Q: What does DFT (r2SCAN) give for CoRh4Zn2Sn (space group P4/mmm)?
A: The magnetization is 0.35 T and the spin polarisation at the Fermi level is -30 %.

Task: estimate the DFT (r2SCAN) result for tetragonal BaCaZn (space group I4mm, tetragonal).
Answer: magnetization 0.010 T and spin polarisation at the Fermi level -28 %

Q: What does r²SCAN+rVV10 give for triclinic rhenium(V) bromide (space group P-1, triclinic)?
A: The magnetization is 0.14 T and the spin polarisation at the Fermi level is 100 %.

Q: What does DFT (r2SCAN) give for trigonal LiPtF$_6$ (space group P-31c, trigonal)?
A: The magnetization is 0.12 T and the spin polarisation at the Fermi level is -100 %.

Task: estimate the DFT (r2SCAN) result for Cr2Rh5Ge (space group Pbam).
Answer: magnetization 0.46 T and spin polarisation at the Fermi level 51 %

Q: What does DFT (r2SCAN) give for tetragonal Ti$_3$FeCo$_2$ (space group P4/mmm, tetragonal)?
A: The magnetization is 0.27 T and the spin polarisation at the Fermi level is 61 %.

Q: What does r²SCAN+rVV10 give for hexagonal NbSeS (space group P-6m2, hexagonal)?
A: The magnetization is 0.15 T and the spin polarisation at the Fermi level is -57 %.

Task: estimate the r²SCAN+U+rVV10 result for rhombohedral Rb$_3$K$_3$NiBr$_8$ (space group R-3m, rhombohedral).
Answer: magnetization 0.041 T

Task: estimate the DFT (r2SCAN) result for tetragonal ScNi$_{12}$Sn$_3$ (space group P4/mmm, tetragonal).
Answer: magnetization 0.057 T and spin polarisation at the Fermi level -51 %

Q: What does r²SCAN+rVV10 give for cubic KNpS$_3$ (space group Pm-3m, cubic)?
A: The magnetization is 0.17 T and the spin polarisation at the Fermi level is 100 %.

Task: estimate the DFT (r2SCAN) result for orthorhombic Y$_2$Co$_3$Ga$_5$ (space group Ibam, orthorhombic).
Answer: magnetization 0.056 T and spin polarisation at the Fermi level -3 %

Task: estimate the r²SCAN+U result for monoclinic CaMn$_3$V$_4$O$_{12}$ (space group C2/m, monoclinic).
Answer: magnetization 1.09 T and spin polarisation at the Fermi level 100 %

Q: What does DFT (r2SCAN) give for orthorhombic Fe$_3$Al$_2$ (space group Fdd2, orthorhombic)?
A: The magnetization is 1.34 T and the spin polarisation at the Fermi level is -58 %.

Q: What does DFT (r2SCAN) give for tetragonal Hf$_4$MnPd (space group P4/mmm, tetragonal)?
A: The magnetization is 0.37 T and the spin polarisation at the Fermi level is -17 %.

Task: estimate the r²SCAN+U result for monoclinic Cs$_3$NpBr$_6$ (space group P2$_1$/c, monoclinic).
Answer: magnetization 0.10 T

Q: What does DFT (r2SCAN) give for monoclinic CeMnSe$_3$ (space group P2$_1$/m, monoclinic)?
A: The magnetization is 0.49 T and the spin polarisation at the Fermi level is 96 %.

Q: What does r²SCAN+rVV10 give for tetragonal KBr$_2$Cl$_4$ (space group I-42d, tetragonal)?
A: The magnetization is 0.051 T and the spin polarisation at the Fermi level is -44 %.

Q: What does DFT (r2SCAN) give for tetragonal Ni$_{12}$IrCu$_3$ (space group P4/mmm, tetragonal)?
A: The magnetization is 0.57 T and the spin polarisation at the Fermi level is -68 %.

Q: What does DFT (r2SCAN) give for UHfN2 (space group R-3m)?
A: The magnetization is 0.47 T and the spin polarisation at the Fermi level is 8 %.

Task: estimate the DFT (r2SCAN) result for Cu2MnTe4 (space group Imma).
Answer: magnetization 0.22 T and spin polarisation at the Fermi level 13 %

Task: estimate the DFT (r2SCAN) result for tetragonal Rb$_3$AlF$_7$ (space group P4/mbm, tetragonal).
Answer: magnetization 0.063 T and spin polarisation at the Fermi level -100 %

Task: estimate the r²SCAN+U result for M-type hexaferrite barium ferrite.
Answer: magnetization 0.66 T
In the lab, it shows a saturation magnetisation of 0.48 T (magnetoplumbite, 298 K).

Task: estimate the DFT (r2SCAN) result for tetragonal Fe$_2$Ir$_6$Zn (space group P4$_2$/mnm, tetragonal).
Answer: magnetization 0.59 T and spin polarisation at the Fermi level 11 %

Q: What does DFT (r2SCAN) give for La2CrPd3As4 (space group P-4m2)?
A: The magnetization is 0.23 T and the spin polarisation at the Fermi level is 15 %.